ωB97X-D3(BJ) run on TS of the addition channel leading to OsO3(OH)(SH) in the gas-phase reaction of OsO4 with H2S, along the singlet reaction coordinate finished: H-S distance (breaking bond) = 1.64 Å, H-S Mayer bond order (breaking bond) = 0.53, Os-S distance (forming bond) = 2.68 Å, Os-S Mayer bond order (forming bond) = 0.57, H-O distance (forming bond) = 1.21 Å, H-O Mayer bond order (forming bond) = 0.44
PBEsol at r2SCAN's lattice run on wurtzite GaN (space group P63mc), P on N's site next to P on N's site, charge +2, Cs symmetry finished: mean distance from P to 3 Ga neighbours (for the defect's P) = 2.257 Å
optB86b-vdW run on GaSe multilayer of 4 layers with stacking sequence AbbA, CaaC, AbbA, BaaB, stacking order: bottom → top, anions: uppercase (remark: not checked against measurements) finished: lattice constant (fixed at the lone layer's) = 3.773 Å, electrostatic potential step (vacuum above minus below) = 0.4 mV, out-of-plane 2D polarization (positive upward) = 0.004 pC/m
HSE06 ΔSCF on r2SCAN+rVV10 geometries run on pristine GaAs (110) facet, C atom (bonded to O and 2 C; one of 2 alike) of intact adsorbed acetylacetone (enol), surface coverage 0.74 nm⁻² (remark: not checked against measurements; less sure, as electrons probably drifted into a level that the hole pulls down) finished: core-level C 1s binding-energy shift (relative to C bonded to O and 2 C in gaseous Hacac, C-O 1.25 Å, C-C 1.43 to 1.50 Å) = -0.83 eV